Calculated properties

orthorhombic Cs$_2$AgBi intermetallic (Cmcm); r²SCAN+rVV10; density: 5.69 g/cm³; energy above competing phases: -7 meV/atom; cohesive energy: 2.25 eV/atom
hexagonal tantalum nickel silicide TaNiSi (P$\bar{6}$2m); r2SCAN meta-GGA; density: 11.12 g/cm³; cohesive energy: 6.37 eV/atom; states at Fermi level: 0.72 per eV per atom